First-principles data

Q: What does hybrid DFT (HSE06) give for the vacancy–indium complex ($\mathrm{Va_{O}}$–$\mathrm{In_{Hf}}$) in monoclinic hafnium oxide in P2$_{1}$/c, monoclinic (on O bonded to 3 Hf at 2.08 Å on average, magnetization 1 μB per cell at charge 0 and 0 μB per cell at charge -1) (remark: one charge is never the lowest (negative U); such values missed their lab check)?
A: The Franck–Condon relaxation energy in charge state 0 after a vertical transition from charge state -1 is 1.47 eV and the Franck–Condon relaxation energy in charge state -1 after a vertical transition from charge state 0 is 1.52 eV.